Simulation summary

| Crystal | Symmetry | Method | Result |
|---|---|---|---|
| CoPd2Se4 | Imma | r²SCAN | reflectance at 450 nm 50 %; reflectance at 550 nm 53 %; reflectance at 633 nm 50 %; reflectance at 650 nm 50 % |
| BiSnTaO₆ | P3̄1c | r²SCAN | average Bader charge of Bi 2.10 e; average Bader charge of Sn 2.58 e; average Bader charge of Ta 3.02 e; average Bader charge of O -1.28 e |
| BaSb₂F₁₂ | P1̄ | GW (G0W0@r²SCAN) | computed VBM–CBM gap 9.9 eV |
| RbBaNbS₄ | P2₁/m | r²SCAN+rVV10 | Rb-site V_zz 1.08 ×10²¹ V/m²; η_Q(Rb) 0.59; unsigned quadrupole coupling constant (QCC) of Rb 3.49 MHz; highest nuclear quadrupole resonance frequency of rubidium 1.84 MHz; Ba-site V_zz -5.56 ×10²¹ V/m²; η_Q(Ba) 0.94 |
| Mn₃FeIr₄ | Pmmm | r²SCAN | site-resolved magnetic moment (Fe) 3.15 μ_B |
| Ba₄Mg₃ | I4/mmm | r²SCAN | enthalpy of formation 0.0 eV per atom |
| Mg₂NiAu | P4/mmm | r²SCAN | computed band-gap energy (incl. SOC) 0.00 eV |
| C₂₄H₁₆N₈O₁₂ | P1̄ | r²SCAN+rVV10 | NN C–C separation 1.38 Å |
| TiTaB4 | P6/mmm | r²SCAN | bare plasma frequency ω_pl 7.12 eV; Fermi velocity v_F (rms) 8.71 ×10⁵ m/s; electrical resistivity times electron MFP 8.61 ×10⁻¹⁶ Ω m²; minimum unscreened plasma frequency 7.11 eV; maximum Drude plasma frequency 7.16 eV; ρλ product along the best axis 8.55 ×10⁻¹⁶ Ω m² |
| FePd₂Au | P4/mmm | r²SCAN | average volume per atom 15 Å³/atom |
| Y₃IrZn₃ | C2/m | r²SCAN | average volume per atom 22 Å³/atom |
| NaIn₂TiBr₆ | P1̄ | r²SCAN+U+rVV10 | splitting between the top valence band and the next same-spin band 0.30 eV |